Q: What does HSEsol give for AlLuSr$_2$Li$_4$SiN$_6$ (space group Cm)?
A: The calculated E$_g$ is 3.51 eV.

Q: What does r2SCAN give for silicon monoselenide (SiSe) (space group Pnma) (nonmagnetic calculation)?
A: The calculated E$_g$ is 0.57 eV.

Q: What does HSE06 give for HfBa$_3$O$_5$ (space group I4/mcm)?
A: The calculated E$_g$ is 4.20 eV.

Q: What does HSE06 give for Ca4ZnO5 (space group I4)?
A: The calculated E$_g$ is 4.87 eV.

Task: estimate the PBE0 result for CaC2-type barium dicarbide.
Answer: calculated E$_g$ 3.60 eV

Task: estimate the HSE06 result for Sn$_5$MgCa$_4$F$_{30}$ (space group P$\bar{1}$).
Answer: calculated E$_g$ 7.67 eV

Q: What does HSE06 give for Ca$_4$Ag$_4$Bi$_4$Ge$_4$O$_3$H$_3$Se$_{14}$Cl (space group P2$_1$/m)?
A: The calculated E$_g$ is 1.13 eV.

Task: estimate the DD-r2SCANH with spin-orbit coupling result for ZnRa$_2$TeO$_6$ (space group R$\bar{3}$m).
Answer: calculated E$_g$ 4.63 eV

Q: What does DD-r2SCANH with spin-orbit coupling give for MgTiGe3O9 (space group R-3, No. 148)?
A: The calculated E$_g$ is 4.85 eV.

Q: What does G0W0 with spin-orbit coupling give for GaIn$_2$ScO$_6$ (space group R3)?
A: The calculated E$_g$ is 4.41 eV.

Task: estimate the HSE06 result for Cs$_2$Ge$_2$Se$_5$ (space group I$\bar{4}$2m).
Answer: calculated E$_g$ 2.64 eV

Task: estimate the r2SCAN+rVV10 result for SnGeO$_3$ (space group R$\bar{3}$).
Answer: calculated E$_g$ 2.24 eV

Q: What does r2SCAN+rVV10 give for BeSr$_2$SiH$_2$ (space group P6$_3$/mmc)?
A: The calculated E$_g$ is 0.00 eV.

Q: What does HSE06 give for TlLiNaKF$_6$ (space group P2$_1$)?
A: The calculated E$_g$ is 5.51 eV.

Q: What does r2SCANh give for Ta$_7$La$_7$LiIO$_{32}$ (space group P1)?
A: The calculated E$_g$ is 4.32 eV.

Task: estimate the DD-r2SCANH with spin-orbit coupling result for Lu2CdSe4 (space group Pnma).
Answer: calculated E$_g$ 2.93 eV

Q: What does G0W0 with spin-orbit coupling give for TaS$_2$Cl$_2$ (space group C2/m)?
A: The calculated E$_g$ is 3.05 eV.

Task: estimate the r2SCAN+rVV10 result for MgRbSiTe$_3$ (space group C2/m).
Answer: calculated E$_g$ 2.24 eV

Task: estimate the HSE06 result for V$_8$TaSn$_2$GdO$_{28}$ (space group P$\bar{1}$).
Answer: calculated E$_g$ 4.02 eV

Task: estimate the HSE06 result for GaZn$_8$LiSe$_2$S$_8$ (space group P2$_1$).
Answer: calculated E$_g$ 2.96 eV

Q: What does HSE06 give for ScO$_4$N (space group I4/m)?
A: The calculated E$_g$ is 4.61 eV.

Task: estimate the HSE06 result for Li2Al2TiSi3O12 (space group P21).
Answer: calculated E$_g$ 5.71 eV

Q: What does HSE06 give for Li$_6$NaCsSi$_8$O$_{20}$ (space group P$\bar{1}$)?
A: The calculated E$_g$ is 6.03 eV.

Task: estimate the r2SCAN result for TcPt$_{15}$S$_{16}$ (space group C2/m).
Answer: calculated E$_g$ 0.00 eV